r2SCAN ΔSCF on r2SCAN+rVV10 geometries run on Mo(110) surface with a 1/2 ML (2×1) oxygen overlayer in threefold sites, N atom (bonded to H, C and N; donating an H bond to O) of intact adsorbed 1,2,4-triazole, adsorbate coverage of 0.89 per nm² (remark: its lab check passed, but had no case like this) finished: core-level N 1s binding energy (from the Fermi level, calibrated to one measured line) = 401.17 eV